Calculated properties

Compound & System & Functional & Remark & Result \\
\hline
Ru(cyclo[C(CHCH3)CHCHCHCH])(EtCp) adsorbed on Al-terminated RuAl(100) & - & rev-vdW-DF2 & this method missed its lab check; a bond is so stretched that an adsorbate may be little more than its pieces & ΔE$_{f}$ (vs. Ru(s), CH$_{4}$(g), H$_{2}$(g)) 12.61 eV \\
substitutional F on the O site in amorphous In-Ga-O (In:Ga = 3:1) & where the host O had bonds of 1.91 Å to Ga and 2.20, 2.21 and 2.33 Å to In, Fermi level at the bottom of the conduction band, with respect to 1/2 F$_{2}$ and 1/2 O$_{2}$ & DD-PBE0 & a learned potential made the glass; not checked against measurements; one site in one model & E$_{f}$ (q = +1) -0.54 eV; E$_{f}$ (q = -1) 0.41 eV \\